1. AlMe2Cl adsorbed on bare rutile TiO2(110), undissociated, 0.87 molecules/nm²: RPA+rSE@PBEsol//r2SCAN+rVV10 (remark: not checked against measurements; depends on the slab's thickness; counts from the monomer, though the vapour can be largely dimers) adsorption energy E_ads (negative = exothermic) -2.31 eV
2. amorphous In-Zn oxide (In:Zn = 1:3), O atom (neighbours In at 2.05 Å (which has 4 O), Zn at 2.12 Å (4 O), Zn at 2.14 Å (5 O), Zn at 2.19 Å (5 O); 2.74 Å from the defect) at an O vacancy (charge 0; the missing O was bonded to 1 In and 3 Zn; nearest metals In at 1.7 Å, Zn at 1.8 Å, Zn at 1.9 Å, Zn at 2.3 Å and Zn at 3.4 Å): HSE06 ΔSCF on r2SCAN geometries (remark: not checked against measurements; a learned potential made the glass) O 1s BE shift vs. mean O BE of the defect-free film 0.12 eV